First-principles data

formula & space group & system & method & remark & result \\
\hline
TaMnCo2 & Fm-3m & - & HISS & - & near-Fermi-level density of states (DOS, window half-width ≈ 0.2 eV) 0.368 states/eV per atom; spin polarization ratio near the Fermi energy 85.99 %; largest local magnetic moment (spin contribution) 3.973 μ_B \\
CuAlGe & F-43m & - & TM & - & near-Fermi-level density of states (DOS, window half-width ≈ 0.2 eV) 0.264 states/eV per atom; mean Fermi velocity ⟨v$_{F}$⟩ 9.594 10⁵ m/s \\
Cr$_{2}$Co & I4/mmm & - & HSE12 & - & near-Fermi-level density of states (DOS, window half-width ≈ 0.2 eV) 0.322 states/eV per atom; mean Fermi velocity ⟨v$_{F}$⟩ 6.588 10⁵ m/s \\
Sc6Te3SeS2 & C2/m & (010) surface, 17.4 Å film & HSE12s & - & near-Fermi-level density of states (DOS, window half-width ≈ 0.2 eV) 0.481 states/eV per atom \\
WIrCo2 & - & (010) film, about 9 Å thick ({10-10} on the underlying hexagonal axes) & DFT-PBEsol & - & near-Fermi-level density of states (DOS, window half-width ≈ 0.2 eV) 1.157 states/eV per atom; spin polarization ratio near the Fermi energy -2.02 %; largest local magnetic moment (spin contribution) 0.427 μ_B \\
CrIr$_{5}$ (010) & Cmmm & 5.7 Å slab & DFT-HSE06 & - & near-Fermi-level density of states (DOS, window half-width ≈ 0.2 eV) 0.678 states/eV per atom; spin polarization ratio near the Fermi energy 22.58 %; largest local magnetic moment (spin contribution) 2.789 μ_B \\
Zr$_{3}$Mn$_{3}$Ge$_{2}$Si & - & thin film exposing the (10-10) face, approximately 11 Å thick, indexed in the ordered unit cell, with Pb on the outermost Ge sites & vdW-DF2 & - & near-Fermi-level density of states (DOS, window half-width ≈ 0.2 eV) 0.876 states/eV per atom; spin polarization ratio near the Fermi energy -24.72 %; largest local magnetic moment (spin contribution) 2.494 μ_B \\
TaWMo$_{2}$ (110) & P4/mmm & 9.0 Å slab & DFT-PBEsol & - & near-Fermi-level density of states (DOS, window half-width ≈ 0.2 eV) 0.769 states/eV per atom \\
NiTe & R3m & - & r2SCAN+rVV10+SOC & - & near-Fermi-level density of states (DOS, window half-width ≈ 0.2 eV) 0.652 states/eV per atom; mean Fermi velocity ⟨v$_{F}$⟩ 4.959 10⁵ m/s \\
Rh2CoSe6 & - & (100) film, about 9 Å thick (on the ordered crystal's own axes) & DFT-r2SCAN & doubtful: the average over energy may be far from the value at the Fermi level itself, and can even change the other way & near-Fermi-level density of states (DOS, window half-width ≈ 0.2 eV) 0.618 states/eV per atom \\
BaNiGa$_{2}$ (11-20) & R-3m & 10.4 Å slab & WC & doubtful & near-Fermi-level density of states (DOS, window half-width ≈ 0.2 eV) 0.925 states/eV per atom \\
Hf$_{3}$RuPd$_{2}$ & - & thin film exposing the (110) face, thickness ≈ 9 Å, Pt substituted for the outermost Pd & DFT (LDA) & - & near-Fermi-level density of states (DOS, window half-width ≈ 0.2 eV) 0.778 states/eV per atom \\
Sc$_{2}$Zr$_{3}$N$_{4}$ (10-10) & P-3m1 & 5.6 Å slab & DFT-r2SCAN & - & near-Fermi-level density of states (DOS, window half-width ≈ 0.2 eV) 0.592 states/eV per atom \\
AuSn$_{4}$Sb (110) & C2/c & 11.4 Å slab & DFT-PBEsol & - & near-Fermi-level density of states (DOS, window half-width ≈ 0.2 eV) 0.461 states/eV per atom \\
Ba5ZnIn2 & - & (010) film, about 7 Å thick (on the ordered crystal's own axes) & DFT-PBEsol & - & near-Fermi-level density of states (DOS, window half-width ≈ 0.2 eV) 0.859 states/eV per atom \\
Au$_{8}$ZnAl$_{2}$ (001) & P-1 & 6.6 Å slab & DFT-r2SCAN & - & near-Fermi-level density of states (DOS, window half-width ≈ 0.2 eV) 0.295 states/eV per atom \\
La$_{2}$Fe$_{2}$Al$_{2}$C (010) & C2/m & 6.3 Å slab & DFT (LDA) & - & near-Fermi-level density of states (DOS, window half-width ≈ 0.2 eV) 1.204 states/eV per atom \\
AuCu$_{2}$Zn (100) & I-4m2 & 3.8 Å slab & optB88-vdW & - & near-Fermi-level density of states (DOS, window half-width ≈ 0.2 eV) 0.348 states/eV per atom \\
La2Cu2O5 & Pbam & (010) surface, 15.6 Å film & DFT-r2SCAN & - & near-Fermi-level density of states (DOS, window half-width ≈ 0.2 eV) 0.297 states/eV per atom \\
CrAg$_{8}$ (001) & I4/mmm & 6.1 Å slab & DFT-HSE06 & doubtful & near-Fermi-level density of states (DOS, window half-width ≈ 0.2 eV) 0.311 states/eV per atom \\
MnFe & P-6m2 & - & N12 & - & near-Fermi-level density of states (DOS, window half-width ≈ 0.2 eV) 1.261 states/eV per atom; mean Fermi velocity ⟨v$_{F}$⟩ 3.402 10⁵ m/s \\
Rh$_{5}$Ge$_{3}$ (100) & Pbam & 5.4 Å slab & DFT-PBEsol & - & near-Fermi-level density of states (DOS, window half-width ≈ 0.2 eV) 0.882 states/eV per atom \\
ZrIrCoZn & F-43m & (110) surface, 10.8 Å film & DFT-r2SCAN & - & near-Fermi-level density of states (DOS, window half-width ≈ 0.2 eV) 0.627 states/eV per atom \\
Y$_{2}$PdGe$_{2}$ (100) & P4/mbm & 13.5 Å slab & MS-B86bl & - & near-Fermi-level density of states (DOS, window half-width ≈ 0.2 eV) 0.557 states/eV per atom \\